Simulation summary

When hexagonal MoVSe4 (P-6m2) is calculated with rVV10, the cell parameter a is 3.367 Å and the lattice constant c is 12.96 Å.
We ran DFT-r2SCAN on a chlorine atom occupying a selenium lattice site (ClSe) (site 1 of 2) in rhombohedral LaIr4Se8 (R-3m) (1-in-16 replacement) and found that its cell parameter a is 7.572 Å, its lattice constant c is 18.70 Å, its average distance from the impurity site to the 3 nearest atoms is 2.572 Å and its ΔV_atom/V_atom is 0.341 %.
We ran DFT-r2SCAN on a tungsten atom occupying a niobium lattice site (WNb) in tetragonal Nb2Ni9Cu (P4/mmm) (1-in-8 replacement) and found that its cell parameter a is 3.607 Å, its lattice constant c is 10.66 Å, its average distance from the impurity site to the 12 nearest atoms is 2.525 Å and its ΔV_atom/V_atom is -0.304 %.
When a palladium atom occupying a silver lattice site (PdAg) in rhombohedral Ca2AgO6I (R3) (1-in-4 replacement) is calculated with DFT-PBEsol, the cell parameter a is 5.731 Å, the lattice constant c is 15.00 Å, the average distance from the impurity site to the 3 nearest atoms is 2.110 Å and the ΔV_atom/V_atom is -1.033 %.
We ran DFT-r2SCAN on As substituting for Nb in D022 NbAl3 (I4/mmm) (11.1% As) and found that its cell parameter a is 3.852 Å, its lattice constant c is 8.642 Å, its average distance from the impurity site to the 12 nearest atoms is 2.937 Å and its ΔV_atom/V_atom is 1.700 %.
When tetragonal Co2AgAl3 (P4/mmm) is calculated with DFT-r2SCAN, the cell parameter a is 2.810 Å and the lattice constant c is 9.810 Å.
We ran DFT-r2SCAN on a gold atom occupying a silver lattice site (AuAg) (next to 10 Ag and 2 As) in tetragonal Ag8As (I4/mmm) (1-in-24 replacement) and found that its cell parameter a is 8.721 Å, its lattice constant c is 4.137 Å, its average distance from the impurity site to the 12 nearest atoms is 2.920 Å and its ΔV_atom/V_atom is 0.052 %.
When a phosphorus atom occupying an antimony lattice site (PSb) (8-fold site) in orthorhombic CaZn2Sb2 (Amm2) (1-in-12 replacement) is calculated with DFT-r2SCAN, the cell parameter a is 4.325 Å, the length of lattice vector b is 4.257 Å, the lattice constant c is 13.77 Å, the average distance from the impurity site to the 8 nearest atoms is 2.867 Å and the ΔV_atom/V_atom is -2.015 %.